Simulation summary

- bare α-Al2O3(0001), surface Al atom (bonded to 3 O, and to F of the adsorbate; 0.2 Å above the adsorbate-free surface's top heavy atom) beside intact adsorbed SF6, coverage 0.73 per nm²: HSE06 ΔSCF on r²SCAN+rVV10 geometries (remark: its lab check passed, but had no case like this; its calibration, in a metal, may not carry over) core-level Al 2p3/2 binding energy (from the vacuum level of the adsorbate-free surface, calibrated to one measured line) 79.01 eV